Simulation summary

According to DD-PBE0 on HSE06 geometries, Fe on In's site in bixbyite In2O3 (Ia-3) (charge 0, spin 5/2, on the In site with 6 O at a mean 2.19 Å, about C2 symmetry, nucleus: In with 6 O at 2.13 to 2.24 Å, 3.82 Å from the atom with the most spin, mean of 2 alike) (remark: the isotropic part lacks core polarization) has an isotropic ¹¹⁵In hyperfine coupling a of 2.09 MHz and an axial ¹¹⁵In hyperfine coupling b (A∥ = a + 2b) of 0.67 MHz.